Calculated properties

According to r²SCAN on r²SCAN+rVV10 geometries, the reaction Si-O + H2O → Si-OH + H-O of one molecule with one Si-O bond in porous OSG (SiCOH) with CH3/Si = 2/3 (Si27C18O45H54 cell) (at one 1.61 Å bond picked for a low transition state, with the attacked Si bonded to 4 O, and the leaving O to 2 Si at an angle of 133° to the bond) (remark: the same calculation in r2SCAN+rVV10 missed its lab check on reaction energies; the glass is a bond-switching model) has a reaction energy (from the free gas and the empty glass, negative if favourable) of -0.05 eV. According to optB88-vdW//rev-vdW-DF2, the dissociation of adsorbed Ru(OH) into adsorbed RuO and H on Ru(10-11) (remark: this method puts whole depositions too far uphill) has a reaction energy (each species adsorbed separately) of -0.07 eV. At the optB88-vdW//rev-vdW-DF2 level, the dissociation of adsorbed CHCHCHCHC into adsorbed CCHCHCHC and H on Co(0001) (remark: not checked against measurements) shows a reaction energy (each species adsorbed separately) of -0.40 eV. According to r²SCAN+rVV10//rev-vdW-DF2, the reaction Al(CH3CH(CH2)CH3)2(CH2CHCH2)* → Al(CH3CH(CH2)CH3)2* + CH2CHCH2* on Al/Ni-terminated NiAl(110) (remark: this method puts whole depositions too far uphill) has a reaction energy (each species adsorbed separately) of -0.26 eV. At the HSE06-D3(BJ)//r²SCAN+rVV10 level, the reaction [C4H9O3P]H* + MoCl5 → [C4H9O3P]MoCl4* + HCl at a full inhibitor layer of butylphosphonic acid (bound by BuPO3H2 + OH* → PC4H10O3* + H2O; 5.4 per nm²) on amorphous Al2O3 surface with an OH density of 7.2 nm⁻² (1.11 nm² cell) (remark: not checked against measurements; a chelated product may be lower; one patch of a glass that a learned potential made; the reference layer relaxed to a lower form; the slab has a lower form) shows a reaction energy (from the separated reactants to the separated products) of 0.36 eV. At the r²SCAN+rVV10//rev-vdW-DF2 level, SiFI3(ads) → SiFI2(ads) + I(ads) on Ni-terminated δ-Ni2Si(100) (axes b < a < c) (remark: not checked against measurements) shows a reaction energy (each species adsorbed separately) of -2.27 eV. At the RPBE//rev-vdW-DF2 level, the dissociation step *CCHCHCHCCHCHC → *CCHCHCHC + *CHCHC on N/Rh(111) with 4.0 N atoms per nm² already on the surface (1.01 nm² cell) (remark: not checked against measurements; the layer rearranges into a higher form than its reference, and a lower one may exist) shows a reaction energy (each species adsorbed separately) of -0.21 eV. According to HSE06-D3(BJ)//r²SCAN+rVV10, the reaction CH3* → CH2* + H* (decomposition of an adsorbed fragment; the group's H moves to a surface Si atom that is two bonds from its site) at two neighbouring top atoms (Si-CH3 and bare Si) on otherwise H-covered 4H-SiC(0001) (0.98 nm² cell) (remark: not checked against measurements) has a reaction energy of 0.58 eV. According to optB88-vdW//rev-vdW-DF2, the reaction CN* → C* + N* on Mo(321) (remark: not checked against measurements) has a reaction energy (each species adsorbed separately) of -0.23 eV. At the RPBE//r²SCAN+rVV10 level, the reaction As (adatom) + Ge (top layer) → As (top layer) + Ge (adatom) (an adatom's exchange into the top layer) on clean Si(001)-2×1 terminated by a monolayer of Ge (2.36 nm² cell) (remark: not checked against measurements) shows a reaction energy of -0.32 eV and a reaction energy (to the product, at the best site found) of -0.40 eV. At the optB88-vdW//r²SCAN+rVV10 level, the reaction BuSH → SBu* + H* (by S-H scission; BuSH = butanethiol) on amorphous TiO2 surface with an OH density of 4.1 nm⁻² (1.46 nm² cell) (remark: not checked against measurements; one patch of a glass that a learned potential made; the product is barely a minimum) shows a reaction energy (from the separated reactants to the adsorbed products) of -0.82 eV. At the optB88-vdW//rev-vdW-DF2 level, Ta(HBr)NBr4* decomposition to TaNBr4* and HBr* over the N-terminated (10-11) facet of epsilon-TaN (remark: this method puts whole depositions too far uphill) shows a reaction energy (each species adsorbed separately) of -2.04 eV. At the optB88-vdW//rev-vdW-DF2 level, Ti(C6H6)(NH3)* dissociation into Ti(C6H6)* and NH3* on the N/Ti-terminated TiN(100) surface (remark: this method puts whole depositions too far uphill) shows a reaction energy (each species adsorbed separately) of 0.06 eV. At the r²SCAN+rVV10 level, the reaction Ru(tmm)(CO)3 → Ru(tmm)(CO)2* + CO* (Ru(tmm)(CO)3 = tricarbonyl(trimethylenemethane)ruthenium) at a full inhibitor layer of acetylacetone (enol) (bound by Hacac → C5H7O2* + H*; 2.6 per nm²), less one molecule per cell, on bare C54-TiSi2(001) slab (1.57 nm² cell) (remark: not checked against measurements; other bonds change too; the inhibitors move aside, over an unknown barrier; the slab has a lower form) shows a reaction energy (from the separated reactants to the adsorbed products) of -2.26 eV. According to RPBE//rev-vdW-DF2, the dissociation of adsorbed CH3C(CH2)CH3 into adsorbed CH3C(CH)CH3 and H on Ir(111) (remark: not checked against measurements) has a reaction energy (each species adsorbed separately) of -0.15 eV. According to optB88-vdW//rev-vdW-DF2, CO_ad → C_ad + O_ad on the (110) surface of W (remark: not checked against measurements) has a reaction energy (each species adsorbed separately) of -1.81 eV.